| Crystal | Space group | Functional | Remark | d_avg (Ta site to first-shell neighbours) [Å] |
|---|---|---|---|---|
| monoclinic NiTa2Ge2 (nickel tantalum germanide) | C2/m, No. 12 | r2SCAN | - | 2.803 |
| Ta9Ir | C2/m | PBEsol | - | 2.961 |
| trigonal Mo2S3Ta2Te5 | P3m1, No. 156 | r2SCAN+rVV10 | doubtful: a label or description may not fit the structure that was computed | 2.664 |